First-principles data

trigonal Pt3 S3 Se2 Te1 in #156, neutral F interstitial, 36-atom supercell; rVV10; density of states within about 0.4 eV of the Fermi level: 0.215 states/eV per atom
trigonal Ge3 Sc10 Te3 in #157; r2SCAN; density of states within about 0.4 eV of the Fermi level: 0.750 states/eV per atom
monoclinic Al3 As2 Ga1 N2 in #6, neutral N monovacancy (next to 4 Al), 32-atom supercell; r2SCAN+SOC; density of states within about 0.4 eV of the Fermi level: 0.102 states/eV per atom
NbMo2SSe5, neutral Nb-on-Mo antisite (next to 6 Se) in a sheet, 27-atom cell; HSE06; density of states within about 0.4 eV of the Fermi level: 0.203 states/eV per atom
trigonal C6 Mo1 Nb2 Ta9 in #156, intermediate pair; r2SCAN; density of states within about 0.4 eV of the Fermi level: 0.301 states/eV per atom
WTiSn2S8 in C2/m; r2SCAN; density of states within about 0.4 eV of the Fermi level: 0.390 states/eV per atom
CrWN2 in Cm, V substituting for Cr, 1 in 8; r2SCAN; density of states within about 0.4 eV of the Fermi level: 0.345 states/eV per atom; spin polarisation near the Fermi level: -3.21 %; net spin moment of the cell: 1.702 μB; largest spin moment on one atom: 3.006 μB
orthorhombic Ga4 Pt3 Y2 Zn1 in #21; r2SCAN; density of states within about 0.4 eV of the Fermi level: 0.476 states/eV per atom
monoclinic Ga8 Ta1 Te7 in #12, dopants on nearby sites; SCAN+rVV10; density of states within about 0.4 eV of the Fermi level: 0.222 states/eV per atom
orthorhombic Ca2 Pd2 Si1 in #43, neutral Si-on-Pd antisite defect, 30-atom supercell; MS1; density of states within about 0.4 eV of the Fermi level: 0.361 states/eV per atom
tetragonal S1 Sc1 Zr1 in #129; TM; density of states within about 0.4 eV of the Fermi level: 0.816 states/eV per atom
LaNiAl4Ge2 in R-3m, neutral La vacancy, 32-atom cell; r2SCAN; density of states within about 0.4 eV of the Fermi level: 0.326 states/eV per atom
cubic B6 K1 in #221, Se-for-B substitution, substituted fraction x = 1/24; PBEsol; density of states within about 0.4 eV of the Fermi level: 0.113 states/eV per atom
Fe11Si5 in Pm-3m, Ag substituting for Si (site 1 of 3), 1 in 10; r2SCAN; density of states within about 0.4 eV of the Fermi level: 0.764 states/eV per atom; spin polarisation near the Fermi level: -31.43 %; net spin moment of the cell: 40.69 μB; largest spin moment on one atom: 2.625 μB
Fe7Rh in Im-3m, neutral Fe vacancy (next to 6 Fe and 2 Rh), 32-atom cell; OFR2; density of states within about 0.4 eV of the Fermi level: 0.807 states/eV per atom; spin polarisation near the Fermi level: -21.40 %; net spin moment of the cell: 75.1 μB; largest spin moment on one atom: 2.805 μB
orthorhombic Au1 Pd1 in #51, neutral Au monovacancy, 32-atom supercell; HSE06; density of states within about 0.4 eV of the Fermi level: 0.530 states/eV per atom
ScHfRuCo in P4mm; PBEsol; density of states within about 0.4 eV of the Fermi level: 0.450 states/eV per atom; largest spin moment on one atom: 0.000 μB
rhombohedral C8 Nb3 Ta5 in #166, Hf-for-Nb substitution (site 2 of 2), x_Hf = 16.7%; PBEsol; density of states within about 0.4 eV of the Fermi level: 0.322 states/eV per atom
trigonal Ca3 Ga3 Pt1 Sn2 in #157, Bi-for-Sn substitution, substituted fraction x = 1/6; HSE06; density of states within about 0.4 eV of the Fermi level: 0.236 states/eV per atom
monoclinic Ba1 Cu1 Sb1 Sn1 in #11; PBEsol; density of states within about 0.4 eV of the Fermi level: 0.402 states/eV per atom
tetragonal Ba3 O6 Zr2 in #139, neutral interstitial O, 33-atom supercell; rSCAN (remark: doubtful: the average over energy may be far from the value at the Fermi level itself, and can even change the other way); density of states within about 0.4 eV of the Fermi level: 0.148 states/eV per atom
trigonal Co2 P2 Y1 in #164, neutral Co monovacancy, 30-atom supercell; HSE06; density of states within about 0.4 eV of the Fermi level: 0.456 states/eV per atom
orthorhombic Ag5 Ca2 Zn5 in #47, Sr-for-Ca substitution (next to 10 Ag and 8 Zn), substituted fraction x = 1/4; vdW-DF-C09; density of states within about 0.4 eV of the Fermi level: 0.419 states/eV per atom
orthorhombic Al3 Fe4 Ni1 in #65; PBEsol; density of states within about 0.4 eV of the Fermi level: 1.330 states/eV per atom; spin polarisation near the Fermi level: -20.93 %; largest spin moment on one atom: 0.472 μB; magnetocrystalline anisotropy (positive for an easy axis): -0.004 meV/atom; magnetocrystalline anisotropy per volume (positive for an easy axis): -0.051 MJ/m³; orbital moment of the most magnetic element: 0.025 μB